Computed values

SrS, (110) film, about 8 Å thick, with Sn for the outermost Sr by HSE06@PBE -> ionization energy 5.65 eV
MgZnCl4 in P2/m, 2D sheet, 1 ML by HSE06@PBE -> ionization energy 8.97 eV